Calculated properties

(11-20)-oriented BaCu₂Al surface (space group R-3m), film 12.8 angstroms in thickness by HSE (remark: doubtful) -> average DOS within approximately ±0.2 eV of the Fermi level 0.610 states/eV per atom
(100)-oriented SrCu₄Ga₄ surface (space group I4/m), film 8.3 angstroms in thickness by r²SCAN (remark: doubtful) -> average DOS within approximately ±0.2 eV of the Fermi level 0.245 states/eV per atom
(110)-oriented ordered ScAs₀.₅Sb₀.₅ surface (space group P4/mmm), film 16.9 angstroms in thickness by optB86b-vdW -> average DOS within approximately ±0.2 eV of the Fermi level 0.116 states/eV per atom
Rh2Co3 (space group R-3m), (10-11) surface, 8.9 Å film by MS-PBEl -> average DOS within approximately ±0.2 eV of the Fermi level 1.030 states/eV per atom, near-E_F spin polarization -35.31 %, maximum local spin moment 2.115 Bohr magnetons
Hf3TiIn (space group Cmcm) by r2SCAN+SOC -> average DOS within approximately ±0.2 eV of the Fermi level 0.852 states/eV per atom
LaRhGe, (11-20) film, about 8 Å thick (on the ordered crystal's own axes) by r²SCAN -> average DOS within approximately ±0.2 eV of the Fermi level 0.683 states/eV per atom
(10-10)-oriented Sc₃RuGa₂Al₃ surface (space group P-62m), film 5.7 angstroms in thickness by HSEsol -> average DOS within approximately ±0.2 eV of the Fermi level 0.831 states/eV per atom
HfCu₂ (space group P6/mmm) by r²SCAN -> average DOS within approximately ±0.2 eV of the Fermi level 0.446 states/eV per atom, ⟨v_F⟩ 4.853 10⁵ m/s
(010)-oriented CaLa₂Pt₂PdSn₃ surface (space group Amm2), film 13.1 angstroms in thickness by HSE -> average DOS within approximately ±0.2 eV of the Fermi level 0.352 states/eV per atom
TaVB₄ (space group P6/mmm) by HSE -> average DOS within approximately ±0.2 eV of the Fermi level 0.303 states/eV per atom
(110)-oriented HfTaMn₂ surface (space group P4/mmm), film 8.7 angstroms in thickness by GGA-PBEsol -> average DOS within approximately ±0.2 eV of the Fermi level 0.968 states/eV per atom, near-E_F spin polarization -39.52 %, maximum local spin moment 1.778 Bohr magnetons
(100)-oriented UPb₂ surface (space group Cmmm), film 9.0 angstroms in thickness by r²SCAN -> average DOS within approximately ±0.2 eV of the Fermi level 1.155 states/eV per atom, near-E_F spin polarization 19.39 %, maximum local spin moment 1.798 Bohr magnetons
MoCr, (010) film, about 11 Å thick ({110} on the underlying cubic axes), with V for the outermost Cr by SOGGA -> average DOS within approximately ±0.2 eV of the Fermi level 0.869 states/eV per atom
(101)-oriented Sc₄AgZn surface (space group P4/mmm), film 9.4 angstroms in thickness by HSE -> average DOS within approximately ±0.2 eV of the Fermi level 0.931 states/eV per atom
CaLaPd₄Ga₂, (11-20)-oriented slab, t ≈ 9 Å, outermost Ca atoms replaced with Ba by GGA-PBEsol -> average DOS within approximately ±0.2 eV of the Fermi level 0.589 states/eV per atom
(100)-oriented Ti₆C₂N surface (space group P4₂/mnm), film 9.9 angstroms in thickness by HISS -> average DOS within approximately ±0.2 eV of the Fermi level 0.395 states/eV per atom
Nb₂Co, (101)-oriented slab, t ≈ 10 Å, outermost Co atoms replaced with Ni by SG4 -> average DOS within approximately ±0.2 eV of the Fermi level 1.203 states/eV per atom
(11-20)-oriented La₂BiTe surface (space group R-3m), film 9.2 angstroms in thickness by r²SCAN -> average DOS within approximately ±0.2 eV of the Fermi level 0.578 states/eV per atom
FeGa₂Al₆, (10-10)-oriented slab, thickness: approx. 12 Å, indexing: ordered cell, substitution: In for outermost Al by GGA-PBEsol -> average DOS within approximately ±0.2 eV of the Fermi level 0.370 states/eV per atom, near-E_F spin polarization 2.75 %, maximum local spin moment 0.474 Bohr magnetons
ZrRhAu (space group I4mm) by HSE -> average DOS within approximately ±0.2 eV of the Fermi level 0.430 states/eV per atom, ⟨v_F⟩ 3.190 10⁵ m/s
La3Ga2Ge4, (001) film, about 8 Å thick (on the ordered crystal's own axes), with Zn for the outermost Ga by HSE -> average DOS within approximately ±0.2 eV of the Fermi level 0.294 states/eV per atom
MnGe (space group P6/mmm), (10-10) surface, 11.6 Å film by r2SCAN+rVV10 -> average DOS within approximately ±0.2 eV of the Fermi level 0.441 states/eV per atom, near-E_F spin polarization -5.62 %, maximum local spin moment 3.149 Bohr magnetons
(101)-oriented Mo₄BSi surface (space group P4/mcc), film 5.5 angstroms in thickness by LDA -> average DOS within approximately ±0.2 eV of the Fermi level 0.658 states/eV per atom
(10-10)-oriented Zn₂Al₇ surface (space group P-31m), film 16.9 angstroms in thickness by HSE (remark: doubtful) -> average DOS within approximately ±0.2 eV of the Fermi level 0.335 states/eV per atom